Calculated properties

| Crystal | Symmetry | Method | Calculated band gap Eg [eV] |
|---|---|---|---|
| triclinic C16H48Ge4Tl2P2 | P-1 | HSE06+D3 | 4.30 |
| Sc2Bi4O9 | C2/m | DFT-PBEsol | 0.97 |
| rhombohedral SrPtCl6 | R-3m | DD-RSH-CAM | 3.76 |
| tetragonal Co3Cu5 | P4mm | DFT-PBEsol | 0.00 |